DFT results

| Compound | Symmetry | System | Method | Heat of solution of Co on Nb's site [eV] | Heat of solution of Co on Nb's site at saturation [eV] | Change of volume by one atom of Co on Nb's site [Å³] |
|---|---|---|---|---|---|---|
| Nb2Ge | Pnma | dilute Co solute | DFT (r2SCAN) | 1.07 | 1.23 | -6.4 |